{"compound": "NiTeSe", "space_group": "P3m1, no. 156", "system": "(11-20) surface, slab thickness = 3.7 Å", "method": "DFT (PBEsol)", "surface energy γ [J m⁻²]": 0.55}
{"compound": "Ga5N2Sb3", "space_group": "C2, no. 5", "method": "MS2", "D(E) averaged from about 0.4 eV below to about 0.4 eV above EF [states/eV per atom]": 0.037}
{"compound": "ordered Cd0.5Zn0.5Te", "space_group": "P3m1, no. 156", "method": "DFT-LDA", "formation energy from the elements [eV per atom]": -0.37}
{"compound": "La3Sn4", "space_group": "P21/m, no. 11", "system": "Ge-for-Sn substitution (Ge_Sn) (next to 7 La and 2 Sn), 1/16 substitution", "method": "MACE-MPA-0 (machine-learned potential)", "substitutional energy [eV]": -0.02}